compound & system & theory & remark & result \\
\hline
bare Ru(10-10) surface & reaction MoOCl4 → MoOCl3* + Cl*, 0.92 nm² cell & r2SCAN+rVV10 & other bonds change too; r2SCAN+rVV10's magnetism here may be an artefact & q_Bader of the reacting Mo atom at the transition state 1.53 e; q_Bader of the reacting Cl atom at the transition state -0.47 e \\
amorphous SiO2 with 4.1 OH per nm², carrying the product of O-H* + Mo(MeCp)(CO)2(NO) → O-Mo(CO)2(NO)* + MeCpH & reaction Mo(CO)2(NO)* + H2 → Mo(CO)(NO)(H2)* + CO, 1.45 nm² cell & r2SCAN+rVV10 & one patch of a glass that a learned potential made; the saddle may be that of another motion; the slab has a lower form & q_Bader of the reacting Mo atom at the transition state 1.68 e; q_Bader of the reacting C atom at the transition state 1.22 e \\
bare Mo(110) surface & reaction Si(NCO)4 → Si(NCO)3* + NCO* at a full inhibitor layer of butanethiol (bound by BuSH → C4H9S* + ½ H2; 5.9 per nm²), 1.54 nm² cell & r2SCAN+rVV10 & the inhibitors move aside, over an unknown barrier & q_Bader of the reacting Mo atom at the transition state 0.46 e; q_Bader of the reacting Si atom at the transition state 2.69 e; q_Bader of the reacting N atom at the transition state -1.52 e \\
β-Si3N4(0001) with 6.0 OH and 6.0 NH per nm², carrying the product of O-H* + Mo(NMe2)4 → O-Mo(NMe2)3* + HNMe2 & reaction Mo(NMe2)3* + H2 → MoH(NMe2)2* + HNMe2, 1.50 nm² cell & r2SCAN+rVV10 & the precursor's own reaction is doubtful; the slab has a lower form & q_Bader of the reacting Mo atom at the transition state 1.86 e; q_Bader of the reacting N atom at the transition state -1.14 e \\
amorphous Ta2O5 with 4.7 OH per nm², carrying the product of O-H* + MoO2Br2 → O-MoO2Br* + HBr & reaction MoO2Br* + H2 → MoHO2* + HBr, 1.27 nm² cell & r2SCAN+rVV10 & one patch of a glass that a learned potential made; the precursor's own reaction is doubtful; the slab has a lower form & q_Bader of the reacting Mo atom at the transition state 2.55 e; q_Bader of the reacting Br atom at the transition state -0.43 e \\
wurtzite CoO(0001) with 5.7 bridging OH per nm² (a model of cobalt's native oxide), carrying the product of MoO2Cl2 → MoO2Cl* + Cl* & reaction MoO2Cl* + H2 → MoHO2* + HCl, 1.40 nm² cell & r2SCAN+rVV10 & - & q_Bader of the reacting Mo atom at the transition state 2.51 e; q_Bader of the reacting Cl atom at the transition state -0.53 e \\